DFT results

r2SCAN run on SrNi2As2 [I4/mmm] finished: average interband ε_2 from 800 to 2500 nm = 25.6, average 700–1350 nm optical absorption per particle volume for a small spherical nanoparticle in water = 8.7 μm² per μm³, average 400–700 nm optical absorption per particle volume for a small spherical nanoparticle in water = 28.8 μm² per μm³
r2SCAN run on ThCr2Si2-type LuIr2Si2 [I4/mmm] finished: average interband ε_2 from 800 to 2500 nm = 21.6, average 700–1350 nm optical absorption per particle volume for a small spherical nanoparticle in water = 5.3 μm² per μm³, average 400–700 nm optical absorption per particle volume for a small spherical nanoparticle in water = 17.2 μm² per μm³
r2SCAN run on Li2RhSi [F-43m] finished: average interband ε_2 from 800 to 2500 nm = 24.8, average 700–1350 nm optical absorption per particle volume for a small spherical nanoparticle in water = 3.0 μm² per μm³, average 400–700 nm optical absorption per particle volume for a small spherical nanoparticle in water = 27.8 μm² per μm³
r2SCAN run on YPd2Ge2 [I4/mmm] finished: average interband ε_2 from 800 to 2500 nm = 24.5, average 700–1350 nm optical absorption per particle volume for a small spherical nanoparticle in water = 6.6 μm² per μm³, average 400–700 nm optical absorption per particle volume for a small spherical nanoparticle in water = 23.8 μm² per μm³
r2SCAN run on Y5S7 [C2/m] finished: average interband ε_2 from 800 to 2500 nm = 3.4, average 700–1350 nm optical absorption per particle volume for a small spherical nanoparticle in water = 10.6 μm² per μm³, average 400–700 nm optical absorption per particle volume for a small spherical nanoparticle in water = 2.1 μm² per μm³
r2SCAN run on Ca2PtAg [Fm-3m] finished: average interband ε_2 from 800 to 2500 nm = 17.5, average 700–1350 nm optical absorption per particle volume for a small spherical nanoparticle in water = 6.6 μm² per μm³, average 400–700 nm optical absorption per particle volume for a small spherical nanoparticle in water = 31.0 μm² per μm³
r2SCAN run on KBaTa2O6 [Fm-3m] finished: average interband ε_2 from 800 to 2500 nm = 0.1, average 700–1350 nm optical absorption per particle volume for a small spherical nanoparticle in water = 45.8 μm² per μm³, average 400–700 nm optical absorption per particle volume for a small spherical nanoparticle in water = 1.7 μm² per μm³
r2SCAN run on YZrSe2 [R-3m] finished: average interband ε_2 from 800 to 2500 nm = 53.9, average 700–1350 nm optical absorption per particle volume for a small spherical nanoparticle in water = 3.4 μm² per μm³, average 400–700 nm optical absorption per particle volume for a small spherical nanoparticle in water = 53.5 μm² per μm³